Task: estimate the r2SCANh result for RbHf6(CN2)2F21 [Fmm2].
Answer: net moment 0.00 μB/atom